DFT results

crystal  system  method  remark  oxygen-17 quadrupolar coupling C_Q [MHz]
amorphous phase of InGaZnO4 (270 K/ps quench)  O atom (bonded to 2 In and 2 Zn; 3.75 Å from the defect) at an O vacancy (charge +2; the missing O was bonded to 2 In and 2 Zn; nearest metals Zn at 1.6 Å, Zn at 1.9 Å, In at 2.5 Å, In at 2.6 Å and Ga at 3.0 Å)  LAK on r²SCAN geometries  such values missed their lab check; a learned potential made the glass; includes a lasting rearrangement of the glass  3.39